FePt2Pd (P4/mmm), on the lattice of FePt2Ni by EAM (force field) (remark: without LO-TO splitting) → highest zone-center phonon frequency 252 cm⁻¹
Sn₂O (P3̄m1, #164) by DFT-PBE → resistivity times mean free path, ρλ (in the basal plane) 7.879 10⁻¹⁶ Ω m², resistivity times mean free path, ρλ (along c) 12.26 10⁻¹⁶ Ω m²